First-principles data

With PBE, we obtain for MnCo (space group R-3m, #166) (remark: doubtful) a net magnetic moment of 0.34 μB per atom.
Calculations on Hf3Nb2N5 (space group R-3m, #166) ([1-100] axis strained by +1%, remaining dimensions unchanged) with r2SCAN yield a density of states within about 0.2 eV of the Fermi level of 0.343 states/eV per atom, an energy relative to the unstrained cell of 1.675 meV/atom and a uniaxial stress, positive in tension of 4.946 GPa.
Calculations on SnGeS2 (space group P4/mmm, #123) with LDA yield a lowest optical phonon at the zone centre (negative if imaginary) of -146.4 cm⁻¹.
With LDA, we obtain for WSe2 (tungsten(IV) selenide) (space group Pa-3, #205) a density of states within about 0.4 eV of the Fermi level of 1.087 states/eV per atom and an energy relative to the trigonal prismatic (2H) structure of 646.6 meV/atom.
With PBE, we obtain for PbZn2PSb (space group P4mm, #99) (remark: doubtful) a density of states within about 0.2 eV of the Fermi level of 0.401 states/eV per atom.
Calculations on Li2ScBiS4 (space group C2/m, #12) with PBEsol yield a hole mass (harmonic mean over directions) of 0.656 m_e.
With LDA, we obtain for GaInAsSb (space group R3m) a lowest optical phonon at the zone centre (negative if imaginary) of 42.37 cm⁻¹.
Calculations on YbC6 (space group P6_3/mmc, #194) (biaxially strained by -1.5% in the (0001) plane) with r2SCAN yield a volume of 10.0 Å³ per atom.